First-principles data

According to HSE06 on r2SCAN+rVV10 geometries, tetragonal (P42/nmc) Hf0.5Zr0.5O2 with Ce on 12.5% of the cation sites (clamped to the polar phase's (001) plane at -2% biaxial strain, in its own lowest orientation, one quasi-random Hf14Zr14Ce4O64 cell) (remark: not checked against measurements) has a highest filled level relative to the polar Pca21 film's (aligned at the anions) of -0.17 eV and a lowest empty level relative to the polar Pca21 film's (aligned at the anions) of -0.12 eV. According to HSE06 on r2SCAN+rVV10 geometries, antipolar orthorhombic (Pbca) ZrO2 with Sr on 6.25% of the cation sites and compensating vacancies on 3.12% of the O sites (clamped to the polar phase's (001) plane at 0% biaxial strain, in its own lowest orientation, one quasi-random Zr30Sr2O62 cell) (remark: not checked against measurements) has a highest filled level relative to the polar Pca21 film's (aligned at the anions) of -0.07 eV and a lowest empty level relative to the polar Pca21 film's (aligned at the anions) of 0.16 eV. At the HSE06 on r2SCAN+rVV10 geometries level, polar orthorhombic (Pca21) HfO2 with Ce on 12.5% of the cation sites (clamped to the polar phase's (111) plane at -2% biaxial strain, in its own lowest orientation, one quasi-random Hf28Ce4O64 cell) (remark: not checked against measurements) shows a highest filled level relative to the polar Pca21 film's (aligned at the anions) of 0.00 eV and a lowest empty level relative to the polar Pca21 film's (aligned at the anions) of 0.00 eV. According to HSE06 on r2SCAN+rVV10 geometries, ZrO2 in space group Pca2₁ (No. 29) (epitaxial constraint: polar phase (011), biaxial strain -3%, orientation chosen by lowest energy for this phase) (remark: not checked against measurements) has a highest filled level relative to the polar Pca21 film's (aligned at the anions) of 0.00 eV and a lowest empty level relative to the polar Pca21 film's (aligned at the anions) of 0.00 eV.